Calculated properties

We ran TM on Cu₂AgInCo (Cmcm) and found that its magnetization M is 0.34 μB/atom.

When the (110) surface plane of CoCrO₄ (cobaltous chromate) (Cmcm) (slab thickness = 13.4 Å) is calculated with r2SCAN+rVV10, the magnetization M is 0.61 μB/atom.

When Ce₂O₂S(101̄1) (P3̄m1) (slab thickness = 12.1 Å) is calculated with PBEsol+SOC, the magnetization M is 0.38 μB/atom.

We ran PBEsol+SOC on Cs2Rb2RhO4 (Cm) and found that its magnetization M is 0.33 μB/atom.

We ran r2SCAN on Fe₄RuV₅ (P4/mmm) (remark: doubtful) and found that its magnetization M is 0.30 μB/atom.

We ran r2SCAN+rVV10 on the (10-10) surface of WCo (R-3m) (6.2 Å film) and found that its magnetization M is 0.65 μB/atom.

We ran MS-PBEl on Al₂FeRu(110) (Fm3̄m) (slab thickness = 8.3 Å) and found that its magnetization M is 0.42 μB/atom.

When Co4Pt3Pd2Ni (P4/mmm) is calculated with PBEsol, the magnetization M is 1.00 μB/atom.